Cu3 Ni2 in No. 71, biaxially strained by -1% in the (100) plane; DFT (r2SCAN) (remark: doubtful); DOS spin polarization near E_F: -59.24 %; strain-induced change in total energy: 2.381 meV/atom; mean in-plane stress σ_∥ (positive = tensile): -3.234 GPa
Ba1 Pb1 Sr1 in No. 129; SCAN; formation energy: -0.72 eV/atom